First-principles data

At the MACE-MPA-0 (machine-learned potential) level, NbW (space group Cmmm) shows a V/N of 17.0 Å³/atom.
According to PBE+D3(BJ), S₄SnZr (space group P3m1) has a V/N of 22.3 Å³/atom.
According to PET-OMat-S+D3(BJ) (machine-learned potential), Bi2Ru2O7 (space group Fd-3m) (-1% biaxial strain in the (001) plane) has a V/N of 12.4 Å³/atom.
According to GGA-PBE, CNNb₂ (space group R-3m) (-0.8% [0001] uniaxial strain) has a mean transverse strain ε_trans of 0.210 %.
Measurements on LiBr (rock salt, Fm-3m) find a band gap of 7.6 eV (mostly low-temperature values). At the GW (G0W0 from PBE) level, lithium bromide (space group P6₃/mmc) shows a calculated E_g^dir of 7.025 eV.
According to PBE+U, AlBa₂FeO₅ (space group Imma) has a formation energy from the elements of -2.84 eV/atom.
According to GGA-PBE, AlGaIn₂S₆ (space group P-6m2) (under an applied pressure of 0.5 GPa) has an electron effective mass m* of 0.10 m_0.
In the lab, Co (Fm-3m) shows a saturation moment per atom of 1.7 μB (close-packed cubic). According to GGA-PBE, fcc cobalt has a total magnetic moment per atom of 1.62 μB/atom.
At the rev-vdW-DF2 level, Pt₂Sb₂SnTe₆ (space group R3m) shows a length of lattice vector a of 4.163 Å, a c lattice constant of 60.77 Å, a density ρ of 8.289 g/cm³, a mean NN distance of 2.919 Å, a shortest Te–neighbor distance in the first coordination shell of 2.700 Å and a largest Te–ligand distance in the first coordination shell of 3.325 Å.
As measured, NaNbO3 (Pbcm) has a band gap of 3.4 eV (photoconductivity). According to GW (G0W0 from PBE), ilmenite-type sodium niobate has a calculated electronic band gap of 6.05 eV.
According to GGA-PBEsol, Al₂Ga₄P₅Sb (space group Cm) ((010) in-plane biaxial strain of -0.8%) has a V/N of 21.3 Å³/atom.
According to PBE+D4, HgTe₂Zn (space group P-4m2) (-2.25% [110] uniaxial strain) (remark: without LO-TO splitting) has a top zone-centre optical mode of 146 cm⁻¹.
According to PBE+U, F₄Li₂Mn (space group Cmmm) ((001) in-plane biaxial strain of -1%) has a calculated electronic band gap of 3.82 eV.
At the GGA-PBE level, AlFeSc (space group Amm2) shows a formation energy from the elements of -0.40 eV/atom.
According to MACE-MPA-0 (machine-learned potential), CrSi2-type vanadium digermanide has a formation energy from the elements of -0.16 eV/atom.
According to PBE+D3(BJ), SSe₃W₂ (space group Cm) ((100) biaxial strain, ε_∥ = +3%, ε_⊥ = 0) has a hole effective mass m_h* harmonically averaged over directions of 0.701 m_0, a strain energy of 25.48 meV/atom and a half-trace of the in-plane stress tensor (compression negative) of 6.739 GPa.
At the GGA-PBE level, Br₂Cs₃I (space group P-6m2) shows a calculated electronic band gap of 3.72 eV.
According to optB88-vdW, zirconium nitride (space group P-6m2) (at the lattice parameters of NbN) has a density of states at the Fermi level of 0.736 states/eV per atom and an average Fermi velocity of 3.362 10⁵ m/s.
According to GGA-PBE, GeZn2O3 (space group P3m1) has a V/N of 13.7 Å³/atom.
According to GGA-PBEsol, silica (space group Ima2) ((100) biaxial strain, ε_∥ = +2.25%, ε_⊥ = 0) (remark: doubtful) has a hole effective mass m_h* harmonically averaged over directions of 4.157 m_0.
At the HSE level, SiSn (space group P6₃mc) shows a calculated E_g^dir of 0.754 eV.
In experiments on unstrained N5Ta4 (tetragonal, I4/m), a = 6.84, c = 4.241 Å. According to GGA-PBEsol, N₅Ta₄ (space group I4/m) ((110) in-plane biaxial strain of -1%) has a c lattice constant of 4.220 Å, a density ρ of 13.45 g/cm³, a mean NN distance of 2.088 Å, a shortest N–neighbor distance in the first coordination shell of 2.063 Å, a largest N–ligand distance in the first coordination shell of 2.213 Å and an ε_zz (z normal to the (110) plane) of 0.658 %.
At the r²SCAN level, BaSrZr2O6 (space group Amm2) (+2.4% uniaxial strain along [001], other dimensions held) shows an electron effective mass m* of 0.56 m_0.
According to revPBE, C40 niobium disilicide (+3% [1-100] uniaxial strain) has an electronic DOS in a window of about ±0.2 eV centered on the Fermi energy of 0.374 states/eV per atom.